Simulation summary

neutral Zr atom interacting with a neutral Sn atom in vacuum, lowest electronic state obtained, classical binary collision, repulsive part of the potential only, energy in the centre-of-mass frame by scalar-relativistic PBE0 (remark: not checked against measurements) → momentum transfer cross-section σmt at a collision energy of 100 eV 5.35 Å², momentum transfer cross-section σmt at a collision energy of 300 eV 3.33 Å², momentum transfer cross-section σmt at a collision energy of 1000 eV 1.85 Å², momentum transfer cross-section σmt at a collision energy of 3000 eV 0.994 Å²
bare Mo(110), full inhibitor layer of C6H6 (bound by C6H6 → C6H5* + ½ H2), 1.54 nm² cell, 2.6 molecules per nm² by rev-vdW-DF2//r2SCAN+rVV10 (remark: r2SCAN+rVV10 missed its lab check on layers' densities and losses) → average ΔE of reaction per molecule -1.63 eV, reaction energy for refilling the vacancy left by the most weakly bound molecule -1.44 eV
amorphous Ga2O3, O atom (neighbours Ga at 1.76 Å (which has 4 O), Ga at 1.81 Å (4 O); 2.56 Å from the defect) at an O vacancy holding one H (charge -1; as H on metal; the missing O was bonded to 3 Ga; nearest metals Ga at 1.5 Å, Ga at 1.7 Å, Ga at 2.2 Å, Ga at 2.9 Å and Ga at 3.4 Å) by LAK ΔSCF on r2SCAN geometries (remark: not checked against measurements; a learned potential made the glass; metals trap two of the electrons, and in HSE06 such forms are almost never as stable as charge +1; includes a lasting rearrangement of the glass; without the cell's charged background, about 0.2 eV higher per unit of positive charge) → ΔEB(O 1s) with respect to the pristine-film O average -0.85 eV
HfO2 (space group Pca21), Ti on Hf's site next to a vacancy of O, in its lowest form at each charge by HSE06 (remark: not checked against measurements) → lowest principal value of the elastic dipole tensor for q = +2, EF = E_VBM (positive = expansive) -13.9 eV, intermediate principal value of the elastic dipole tensor (positive = expansive) for charge state +2, Fermi level at the VBM -5.4 eV, largest principal elastic dipole component, q = +2, Fermi level referenced to and set at the VBM (positive sign for lattice dilation) 1.2 eV